We ran HSE06 on r²SCAN+rVV10 geometries on a 6-layer stack of WS2 in AbA BcB CaC AbA CaC AbA stacking (sites lettered from the bottom, anions in capitals) (remark: not checked against measurements) and found that its layer-projected weight of the valence band maximum (VBM) on layer 6 from the bottom is 5 %, its CB edge position (K point) vs. top vacuum level is -3.945 eV, its projected weight of the lowest-energy conduction band state on layer 1 from the bottom is 100 %, its projected weight of the lowest-energy conduction band state on layer 2 from the bottom is 0.00 %, its projected weight of the lowest-energy conduction band state on layer 3 from the bottom is 0.00 % and its projected weight of the lowest-energy conduction band state on layer 4 from the bottom is 0.00 %.